Relaxed structures from a DFT study of Co on Si's site at the perfect 60° dislocation in Si (Fd-3m)

They can include metastable forms and reference structures, such as a clean host or a free molecule. Learned potentials proposed many of the starting structures, and made any amorphous part.

The defect in the dipole's cell (CoSi575, net moment 1 μB), relaxed in r2SCAN:
576
Lattice="18.2425 -18.9558 -1.0481 21.6862 18.9558 0.6063 0 0 15.3992" pbc="T T T"
Si 17.628 -2.764 -0.056
Si 23.821 -0.396 -0.142
Si 25.95 0.456 -0.11
Si 19.81 -16.203 -0.004
Si 22.099 -15.403 0.013
Si 20.05 -6.721 0.05
Si 15.477 -3.602 0.005
Si 22.114 -3.554 -0.023
Si 24.324 -2.731 0.004
Si 15.449 -15.433 0.05
Si 15.625 -13.083 0.116
Si 22.27 -13.035 0.064
Si 17.834 -12.253 0.076
Si 24.546 -12.271 0.11
Si 17.886 -9.892 0.097
Si 24.594 -9.875 0.109
Si 20.099 -9.085 0.078
Si 13.491 -6.843 0.135
Si 26.844 -6.644 0.13
Si 15.634 -5.957 0.081
Si 22.262 -5.922 0.054
Si 11.297 -3.181 0.137
Si 13.519 -9.165 0.159
Si 26.85 -9.073 0.172
Si 29.096 -5.753 0.194
Si 29.097 -3.296 0.155
Si 11.315 -9.903 0.32
Si 31.529 -2.62 0.346
Si 10.893 -0.932 0.328
Si 32.173 -0.296 0.41
Si 9.124 -6.15 0.467
Si 38.782 -0.427 0.499
Si 34.46 0.407 0.494
Si 6.911 -6.798 0.586
Si 9.142 -3.863 0.578
Si 30.426 3.862 0.597
Si 4.99 -2.749 0.746
Si 34.904 2.743 0.708
Si 30.75 6.116 0.948
Si 32.979 6.741 0.851
Si 5.432 -0.413 0.96
Si 7.708 0.309 1.033
Si 1.135 0.409 0.962
Si 8.4 2.618 1.13
Si 28.595 9.85 1.109
Si 26.496 6.698 1.224
Si 29.032 0.819 1.328
Si 10.846 3.289 1.345
Si 10.844 5.743 1.301
Si 26.424 9.043 1.263
Si 13.089 9.061 1.322
Si 24.307 13.057 1.34
Si 17.687 5.911 1.446
Si 24.321 5.926 1.419
Si 13.099 6.634 1.369
Si 19.899 6.706 1.446
Si 19.844 9.069 1.407
Si 15.346 9.863 1.38
Si 22.056 9.871 1.379
Si 22.1 12.231 1.392
Si 15.389 12.259 1.372
Si 17.664 13.02 1.411
Si 24.459 15.41 1.409
Si 15.636 2.725 1.507
Si 28.37 2.981 1.527
Si 17.848 3.545 1.533
Si 24.5 3.577 1.524
Si 17.827 15.389 1.453
Si 20.114 16.185 1.467
Si 22.346 2.741 1.571
Si 13.978 -0.459 1.678
Si 16.118 0.387 1.674
Si 20.536 -0.416 1.75
Si 27.135 -0.37 1.812
Si 22.71 0.398 1.77
Si 16.499 -16.239 1.945
Si 18.741 -15.404 1.931
Si 18.757 -3.571 1.885
Si 14.377 -2.81 1.925
Si 20.942 -2.763 1.88
Si 18.921 -13.044 1.989
Si 14.556 -12.266 2.044
Si 21.161 -12.242 1.989
Si 21.214 -9.875 2.002
Si 16.786 -9.102 2.025
Si 23.452 -9.087 2.024
Si 16.734 -6.748 2.006
Si 23.413 -6.71 1.991
Si 18.919 -5.932 1.967
Si 25.647 -5.899 2.034
Si 12.364 -3.909 2.041
Si 25.533 -3.52 1.962
Si 27.776 -2.657 2.031
Si 14.599 -9.929 2.079
Si 27.975 -9.921 2.116
Si 30.229 -6.617 2.143
Si 12.431 -6.192 2.113
Si 32.518 -5.876 2.244
Si 10.227 -9.169 2.286
Si 32.638 -3.487 2.273
Si 34.984 -2.76 2.338
Si 31.183 0.695 2.285
Si 10.226 -6.868 2.353
Si 35.474 -0.426 2.412
Si 37.75 0.378 2.438
Si 5.865 -5.971 2.534
Si 8.124 -2.955 2.538
Si 5.937 -3.643 2.636
Si 31.514 3.002 2.551
Si 33.791 3.635 2.583
Si 34.03 5.948 2.744
Si 10.846 -0.898 2.773
Si 2.184 -0.402 2.886
Si 4.473 0.404 2.927
Si 29.693 6.82 2.945
Si 8.566 -0.673 2.953
Si 4.949 2.741 2.985
Si 29.689 9.124 3.011
Si 7.299 3.464 3.056
Si 7.42 5.856 3.092
Si 27.524 6.058 3.225
Si 9.71 6.598 3.201
Si 11.965 9.903 3.228
Si 25.331 9.889 3.186
Si 25.355 12.226 3.236
Si 12.156 2.624 3.327
Si 14.292 5.876 3.316
Si 23.203 6.724 3.332
Si 16.486 9.071 3.315
Si 23.146 9.076 3.298
Si 18.726 9.857 3.33
Si 18.775 12.226 3.333
Si 21.016 13.024 3.327
Si 14.406 3.494 3.396
Si 21.02 5.913 3.378
Si 16.528 6.69 3.356
Si 21.188 15.385 3.38
Si 23.432 16.215 3.36
Si 12.691 0.304 3.505
Si 19.01 2.748 3.482
Si 25.506 2.781 3.509
Si 21.197 3.555 3.472
Si 27.568 3.751 3.518
Si 17.224 -0.424 3.643
Si 19.386 0.399 3.645
Si 23.912 -0.402 3.72
Si 26.076 0.471 3.736
Si 19.815 -16.204 3.841
Si 15.397 -15.431 3.847
Si 22.105 -3.562 3.827
Si 17.636 -2.768 3.8
Si 22.098 -15.398 3.86
Si 15.613 -13.081 3.946
Si 22.268 -13.032 3.912
Si 17.827 -12.258 3.919
Si 17.88 -9.896 3.943
Si 20.094 -9.09 3.924
Si 20.045 -6.725 3.897
Si 15.639 -5.958 3.936
Si 22.258 -5.929 3.903
Si 15.489 -3.603 3.85
Si 11.222 -2.999 3.85
Si 24.319 -2.75 3.858
Si 24.543 -12.27 3.957
Si 24.59 -9.877 3.958
Si 13.537 -9.184 4.039
Si 26.848 -9.08 4.023
Si 13.509 -6.873 4.039
Si 26.837 -6.657 3.981
Si 29.09 -5.771 4.046
Si 29.078 -3.326 4.003
Si 11.33 -9.905 4.178
Si 31.503 -2.644 4.182
Si 32.075 -0.312 4.215
Si 9.136 -6.098 4.306
Si 38.794 -0.435 4.349
Si 34.399 0.409 4.313
Si 6.922 -6.757 4.43
Si 9.136 -3.799 4.403
Si 34.823 2.751 4.473
Si 5.014 -2.752 4.61
Si 30.755 3.783 4.681
Si 32.999 6.742 4.71
Si 5.529 -0.425 4.85
Si 1.125 0.41 4.805
Si 30.785 6.081 4.829
Si 7.876 0.288 4.97
Si 8.433 2.625 4.992
Si 28.596 9.891 4.962
Si 26.417 6.867 5.123
Si 26.39 9.173 5.121
Si 10.864 3.298 5.206
Si 10.851 5.748 5.156
Si 13.104 6.636 5.221
Si 13.092 9.061 5.174
Si 15.349 9.859 5.232
Si 22.056 9.875 5.23
Si 22.1 12.235 5.244
Si 15.394 12.252 5.223
Si 24.315 13.048 5.188
Si 17.682 5.909 5.299
Si 24.294 5.942 5.264
Si 19.896 6.705 5.298
Si 19.843 9.07 5.258
Si 17.669 13.013 5.262
Si 17.834 15.38 5.303
Si 24.474 15.406 5.266
Si 20.116 16.179 5.315
Si 15.624 2.727 5.357
Si 22.285 2.748 5.433
Si 28.715 2.976 5.382
Si 17.842 3.542 5.387
Si 24.421 3.587 5.413
Si 13.847 -0.501 5.501
Si 16.014 0.377 5.511
Si 20.548 -0.417 5.582
Si 22.71 0.406 5.587
Si 18.76 -3.573 5.739
Si 20.943 -2.765 5.732
Si 27.235 -0.33 5.719
Si 16.474 -16.232 5.755
Si 18.727 -15.406 5.762
Si 18.917 -13.046 5.834
Si 21.159 -12.244 5.838
Si 23.413 -6.709 5.842
Si 18.928 -5.932 5.819
Si 12.293 -3.735 5.805
Si 25.537 -3.514 5.814
Si 14.381 -2.81 5.763
Si 14.588 -12.275 5.9
Si 14.626 -9.949 5.939
Si 21.212 -9.876 5.851
Si 16.798 -9.097 5.877
Si 23.452 -9.089 5.874
Si 16.745 -6.742 5.857
Si 12.388 -6.06 5.929
Si 25.648 -5.896 5.886
Si 27.784 -2.646 5.88
Si 27.975 -9.919 5.968
Si 30.23 -6.618 5.996
Si 10.239 -9.141 6.128
Si 32.519 -5.875 6.09
Si 32.638 -3.485 6.115
Si 10.222 -6.839 6.193
Si 34.984 -2.758 6.178
Si 35.462 -0.421 6.232
Si 31.365 0.649 6.215
Si 37.744 0.382 6.27
Si 5.883 -5.957 6.394
Si 8.187 -2.949 6.412
Si 29.088 0.867 6.422
Si 5.983 -3.627 6.502
Si 31.805 2.94 6.536
Si 33.99 3.627 6.488
Si 34.067 5.952 6.599
Si 2.159 -0.405 6.72
Si 4.429 0.413 6.738
Si 4.943 2.745 6.827
Si 29.707 6.858 6.784
Si 8.769 -0.724 6.911
Si 7.295 3.477 6.898
Si 7.417 5.864 6.938
Si 29.7 9.157 6.854
Si 27.504 6.188 7.044
Si 27.562 3.909 7.15
Si 9.709 6.603 7.051
Si 11.965 9.903 7.081
Si 25.321 9.926 7.076
Si 25.36 12.257 7.106
Si 12.164 2.597 7.19
Si 14.292 5.871 7.171
Si 21.019 5.916 7.235
Si 16.529 6.687 7.213
Si 23.201 6.733 7.191
Si 16.487 9.069 7.169
Si 23.144 9.086 7.154
Si 18.727 9.854 7.185
Si 18.773 12.224 7.188
Si 21.014 13.021 7.181
Si 21.18 15.382 7.232
Si 23.421 16.208 7.206
Si 19.001 2.748 7.345
Si 25.563 2.795 7.321
Si 14.411 3.486 7.256
Si 21.181 3.557 7.349
Si 12.758 0.281 7.431
Si 17.225 -0.417 7.46
Si 19.402 0.401 7.479
Si 17.63 -2.76 7.645
Si 23.825 -0.401 7.552
Si 25.964 0.443 7.555
Si 19.797 -16.204 7.686
Si 15.493 -15.434 7.724
Si 22.09 -15.405 7.709
Si 15.48 -3.595 7.706
Si 22.108 -3.56 7.678
Si 24.316 -2.739 7.704
Si 15.636 -13.082 7.808
Si 22.266 -13.036 7.763
Si 17.841 -12.251 7.771
Si 24.543 -12.273 7.81
Si 17.889 -9.891 7.795
Si 24.591 -9.877 7.81
Si 20.1 -9.086 7.777
Si 13.502 -6.828 7.835
Si 20.049 -6.722 7.75
Si 26.842 -6.65 7.832
Si 15.643 -5.948 7.781
Si 22.26 -5.926 7.755
Si 11.301 -3.173 7.837
Si 13.543 -9.146 7.858
Si 26.849 -9.076 7.874
Si 29.095 -5.758 7.897
Si 29.093 -3.304 7.856
Si 11.344 -9.874 8.021
Si 31.537 -2.642 8.041
Si 10.893 -0.925 8.029
Si 32.23 -0.338 8.128
Si 9.13 -6.137 8.169
Si 38.776 -0.424 8.205
Si 34.502 0.392 8.198
Si 6.916 -6.778 8.29
Si 9.146 -3.853 8.279
Si 4.988 -2.747 8.445
Si 34.971 2.726 8.364
Si 30.807 3.858 8.494
Si 33.03 6.777 8.548
Si 5.429 -0.411 8.66
Si 7.706 0.309 8.733
Si 1.131 0.406 8.664
Si 30.816 6.14 8.663
Si 8.398 2.619 8.831
Si 28.6 9.873 8.821
Si 29.048 0.923 8.859
Si 28.672 3.178 9.008
Si 10.846 3.29 9.047
Si 10.844 5.744 9.002
Si 26.43 6.855 9.007
Si 13.09 9.062 9.026
Si 26.396 9.162 8.995
Si 24.304 5.942 9.117
Si 13.099 6.635 9.071
Si 19.846 9.07 9.114
Si 15.347 9.864 9.083
Si 22.058 9.872 9.09
Si 22.099 12.232 9.098
Si 15.39 12.261 9.077
Si 17.665 13.022 9.113
Si 24.308 13.053 9.054
Si 24.458 15.408 9.116
Si 15.646 2.729 9.221
Si 24.479 3.593 9.246
Si 17.692 5.912 9.154
Si 19.905 6.706 9.158
Si 17.826 15.393 9.157
Si 20.113 16.187 9.168
Si 22.33 2.754 9.289
Si 17.862 3.549 9.258
Si 13.981 -0.454 9.38
Si 16.121 0.39 9.377
Si 20.551 -0.408 9.45
Si 27.194 -0.279 9.503
Si 22.729 0.411 9.471
Si 16.505 -16.239 9.647
Si 18.744 -15.402 9.631
Si 18.763 -3.564 9.587
Si 14.381 -2.804 9.626
Si 20.948 -2.756 9.582
Si 18.922 -13.041 9.689
Si 14.585 -12.256 9.743
Si 21.162 -12.238 9.69
Si 21.218 -9.87 9.702
Si 16.799 -9.094 9.726
Si 23.457 -9.079 9.725
Si 16.741 -6.74 9.707
Si 23.422 -6.697 9.692
Si 18.926 -5.924 9.668
Si 25.657 -5.878 9.733
Si 12.367 -3.901 9.741
Si 25.55 -3.491 9.66
Si 27.79 -2.597 9.721
Si 14.616 -9.919 9.779
Si 27.974 -9.919 9.818
Si 30.227 -6.612 9.849
Si 12.439 -6.183 9.813
Si 31.176 0.705 9.94
Si 10.243 -9.153 9.984
Si 32.517 -5.872 9.951
Si 32.632 -3.481 9.985
Si 34.978 -2.757 10.043
Si 10.234 -6.855 10.053
Si 35.464 -0.423 10.143
Si 5.864 -5.961 10.238
Si 8.125 -2.952 10.24
Si 37.744 0.381 10.152
Si 5.937 -3.635 10.338
Si 31.835 2.925 10.301
Si 34.016 3.622 10.303
Si 34.069 5.951 10.439
Si 10.845 -0.895 10.474
Si 2.181 -0.4 10.59
Si 4.47 0.404 10.629
Si 29.729 6.838 10.642
Si 8.566 -0.67 10.654
Si 4.94 2.742 10.684
Si 29.707 9.14 10.714
Si 7.292 3.464 10.756
Si 7.417 5.856 10.792
Si 27.544 6.118 10.91
Si 9.708 6.599 10.902
Si 11.963 9.906 10.931
Si 25.331 9.902 10.95
Si 12.156 2.625 11.029
Si 27.647 3.81 10.974
Si 14.293 5.877 11.018
Si 16.487 9.072 11.018
Si 23.151 9.073 11.01
Si 18.726 9.859 11.035
Si 18.774 12.228 11.037
Si 25.354 12.237 10.966
Si 21.015 13.027 11.032
Si 14.405 3.494 11.1
Si 21.035 5.912 11.093
Si 16.529 6.691 11.061
Si 23.221 6.719 11.055
Si 21.186 15.389 11.083
Si 23.431 16.216 11.066
Si 12.691 0.305 11.206
Si 19.052 2.755 11.21
Si 25.6 2.825 11.199
Si 21.257 3.56 11.226
Si 17.233 -0.417 11.343
Si 19.4 0.404 11.347
Si 23.951 -0.372 11.417
Si 26.117 0.52 11.439
Si 19.808 -16.199 11.549
Si 22.123 -3.543 11.528
Si 17.641 -2.762 11.501
Si 15.45 -15.433 11.583
Si 22.094 -15.395 11.563
Si 22.267 -13.029 11.613
Si 17.835 -12.252 11.623
Si 17.888 -9.89 11.646
Si 20.101 -9.081 11.626
Si 20.055 -6.714 11.598
Si 15.644 -5.953 11.637
Si 22.269 -5.912 11.603
Si 15.494 -3.597 11.551
Si 11.222 -2.997 11.552
Si 24.339 -2.721 11.556
Si 15.623 -13.077 11.655
Si 24.542 -12.265 11.658
Si 24.593 -9.871 11.658
Si 13.548 -9.177 11.738
Si 26.848 -9.071 11.723
Si 13.515 -6.867 11.74
Si 26.841 -6.643 11.681
Si 29.087 -5.749 11.746
Si 29.078 -3.292 11.705
Si 11.342 -9.897 11.875
Si 31.49 -2.617 11.89
Si 31.976 -0.262 11.939
Si 9.138 -6.097 12.007
Si 34.348 0.418 12.034
Si 6.923 -6.751 12.129
Si 9.137 -3.799 12.104
Si 38.791 -0.43 12.058
Si 34.902 2.738 12.234
Si 5.013 -2.75 12.313
Si 30.956 3.783 12.286
Si 33.028 6.752 12.399
Si 1.123 0.415 12.509
Si 30.819 6.086 12.522
Si 5.53 -0.424 12.551
Si 7.876 0.288 12.671
Si 8.43 2.625 12.69
Si 28.603 9.9 12.659
Si 10.859 3.297 12.904
Si 28.83 3.324 12.893
Si 10.85 5.748 12.855
Si 13.102 6.636 12.92
Si 26.505 6.783 12.902
Si 13.091 9.062 12.874
Si 26.429 9.11 12.851
Si 15.347 9.862 12.933
Si 22.057 9.872 12.937
Si 22.101 12.233 12.947
Si 15.392 12.256 12.927
Si 24.313 13.054 12.907
Si 17.686 5.907 13
Si 24.348 5.934 12.977
Si 19.901 6.703 13.004
Si 19.844 9.069 12.961
Si 17.666 13.017 12.964
Si 17.829 15.384 13.008
Si 24.473 15.411 12.975
Si 20.112 16.183 13.018
Si 15.627 2.725 13.057
Si 17.847 3.54 13.091
Si 13.847 -0.503 13.2
Si 16.015 0.376 13.209
Si 22.446 2.771 13.178
Si 24.643 3.602 13.2
Si 20.569 -0.401 13.279
Si 22.739 0.416 13.289
Si 18.77 -3.564 13.438
Si 20.954 -2.751 13.43
Si 16.484 -16.232 13.498
Si 18.734 -15.402 13.483
Si 18.92 -13.041 13.541
Si 21.163 -12.237 13.541
Si 23.429 -6.686 13.542
Si 18.933 -5.924 13.518
Si 12.291 -3.74 13.505
Si 25.571 -3.461 13.514
Si 14.379 -2.813 13.463
Si 27.27 -0.207 13.458
Si 14.588 -12.27 13.605
Si 14.627 -9.945 13.642
Si 21.22 -9.866 13.553
Si 16.8 -9.093 13.579
Si 23.461 -9.073 13.575
Si 16.749 -6.738 13.558
Si 12.383 -6.067 13.629
Si 25.667 -5.858 13.585
Si 27.819 -2.551 13.588
Si 27.975 -9.916 13.666
Si 30.228 -6.611 13.692
Si 10.23 -9.158 13.821
Si 32.515 -5.864 13.79
Si 32.629 -3.47 13.818
Si 10.218 -6.853 13.891
Si 34.977 -2.751 13.883
Si 35.438 -0.411 13.938
Si 31.233 0.743 13.94
Si 37.732 0.385 13.976
Si 5.883 -5.96 14.095
Si 8.186 -2.952 14.113
Si 5.982 -3.63 14.203
Si 33.989 3.643 14.207
Si 28.96 1.195 14.276
Si 31.797 2.979 14.256
Si 34.065 5.963 14.305
Si 2.162 -0.398 14.419
Si 4.433 0.415 14.439
Si 4.945 2.747 14.528
Si 29.666 6.834 14.455
Si 29.69 9.136 14.54
Si 8.769 -0.727 14.611
Si 7.296 3.479 14.597
Si 7.417 5.866 14.637
Si 27.604 5.769 14.716
Si 9.709 6.605 14.75
Si 11.964 9.908 14.778
Si 25.342 9.891 14.781
Si 25.369 12.232 14.809
Si 12.158 2.593 14.885
Si 14.403 3.483 14.949
Co 28.035 3.57 14.861
Si 14.289 5.869 14.868
Si 21.034 5.912 14.933
Si 16.524 6.686 14.908
Si 23.22 6.72 14.892
Si 16.484 9.067 14.866
Si 23.154 9.074 14.852
Si 18.723 9.855 14.882
Si 18.772 12.223 14.886
Si 21.011 13.022 14.879
Si 21.18 15.383 14.931
Si 23.418 16.218 14.907
Si 19.024 2.747 15.032
Si 21.216 3.552 15.034
Si 12.756 0.278 15.128
Si 17.225 -0.42 15.157
Si 19.404 0.398 15.173
Si 25.915 2.858 15.184
